Computed values

Crystal & Symmetry & Theory & Remark & Result \\
\hline
ZnInGaSe3Te & P1 & rMGGAC & - & hole mass (harmonic mean over directions) 0.447 m_e \\
ordered In0.5Al0.25Ga0.25Se & C2 & vdW-DF2 & - & hole mass (harmonic mean over directions) 0.973 m_e \\
LuSi2TaO8 & I-4 & r2SCAN-L & - & hole mass (harmonic mean over directions) 1.669 m_e \\
MgNa2SiSe4 & I-42m & DFT (r2SCAN) & - & hole mass (harmonic mean over directions) 1.128 m_e \\
RbBaP (rubidium barium phosphide) & P63/mmc & DFT (r2SCAN) & - & hole mass (harmonic mean over directions) 0.273 m_e \\
Fr2Li3I4Br & C2/m & r2SCAN+D3(BJ)-ATM & - & hole mass (harmonic mean over directions) 1.152 m_e; energy of mixing from Fr2Li3I5 and Fr2Li3Br5 in the C2/m structure -7.791 meV/atom \\
La3Au3BiSbPH3 & R3 & DFT (r2SCAN) & - & hole mass (harmonic mean over directions) 0.235 m_e; highest zone-centre vibration of the computed cell 1321 cm⁻¹; energy of mixing from La3Au3Bi2SbH3 and La3Au3SbP2H3 in the R3 structure -3.848 meV/atom \\
NaMgAsO4 & I-4 & DFT (PBEsol) & doubtful & hole mass (harmonic mean over directions) 7.211 m_e \\
SrCaZnAs2 (strontium calcium zinc arsenide) & Cmc21 & OFR2 & - & hole mass (harmonic mean over directions) 0.271 m_e \\
Sc2SnSiO7 & Cm & DFT (r2SCAN) & doubtful & hole mass (harmonic mean over directions) 2.238 m_e \\
LiTiRuSb (lithium titanium ruthenium antimonide) & F-43m & AM05 & - & hole mass (harmonic mean over directions) 0.780 m_e \\
CdZn2S3 (cadmium zinc sulfide) & I-4m2 & SCAN & - & hole mass (harmonic mean over directions) 0.393 m_e \\
Zn2Al2S2Se3 & P-3m1 & rVV10 & - & hole mass (harmonic mean over directions) 0.416 m_e; shear modulus (Hill average) 21.40 GPa; Young's modulus (Hill average) 55.07 GPa; elastic constant C11 100.5 GPa; elastic constant C12 37.73 GPa \\
AgAuInAlS2Se2 & C2 & DFT (r2SCAN) & - & hole mass (harmonic mean over directions) 1.068 m_e; highest zone-centre vibration of the computed cell 401.0 cm⁻¹ \\
SnBi4S7 (tin bismuth sulfide) & P-3m1 & rVV10 & - & hole mass (harmonic mean over directions) 0.393 m_e; shear modulus (Hill average) 23.47 GPa; Young's modulus (Hill average) 59.00 GPa; elastic constant C11 91.90 GPa; elastic constant C12 27.69 GPa \\
PdTeO4 & C2/c & MGGAC & doubtful & hole mass (harmonic mean over directions) 5.911 m_e \\
K2LaYO4 (potassium lanthanum yttrium oxide) & P2/m & DFT (r2SCAN) & - & hole mass (harmonic mean over directions) 1.216 m_e \\
Rb2AgBiCl6 & Fm-3m & DFT (r2SCAN) & - & hole mass (harmonic mean over directions) 0.420 m_e \\
NaAgF2 (sodium silver fluoride) & P63/mmc & hybrid DFT (HSE06) & doubtful & hole mass (harmonic mean over directions) 8.249 m_e \\
RbK4CuO2S & P4/mmm & MGGAC & doubtful & hole mass (harmonic mean over directions) 3.855 m_e \\
Mg2ZrS3O & Cm & optPBE-vdW & - & hole mass (harmonic mean over directions) 0.696 m_e \\
CdY2PbO6 (cadmium yttrium lead oxide) & R3 & r2SCAN+rVV10 & - & hole mass (harmonic mean over directions) 2.520 m_e \\
Ba2La2O2SeS2 & C2/m & TM & doubtful & hole mass (harmonic mean over directions) 2.009 m_e \\
Sr2ZrPdO6 & Fm-3m & mBEEF & doubtful & hole mass (harmonic mean over directions) 2.298 m_e \\
CsBeBr3 (cesium beryllium bromide) & Cmc21 & DFT (r2SCAN) & - & hole mass (harmonic mean over directions) 1.738 m_e \\
NiSe6I2 & P-1 & r2SCAN+rVV10 & doubtful & hole mass (harmonic mean over directions) 1.214 m_e \\
MnGe2I6 & C2/m & SCAN+rVV10 & doubtful & hole mass (harmonic mean over directions) 0.673 m_e \\
RbCdGaBr6 (rubidium cadmium gallium bromide) & P312 & r2SCAN-L & doubtful & hole mass (harmonic mean over directions) 2.210 m_e \\
Ca2PtH4 (calcium platinum hydride) & I4/mmm & DFT (r2SCAN) & - & hole mass (harmonic mean over directions) 0.332 m_e \\
intermetallic LiScAuIn & F-43m & DFT (PBEsol) & doubtful: the gap is so narrow that the bands may be inverted & hole mass (harmonic mean over directions) 0.379 m_e \\
CaMgSe2 & R-3m & PBEsol+D3(BJ) & - & hole mass (harmonic mean over directions) 0.377 m_e \\
BeZn4Se5 (beryllium zinc selenide) & I-4m2 & DFT (PBEsol) & - & hole mass (harmonic mean over directions) 0.269 m_e; shear modulus (Hill average) 32.05 GPa; Young's modulus (Hill average) 83.06 GPa; elastic constant C11 117.0 GPa; elastic constant C12 31.35 GPa \\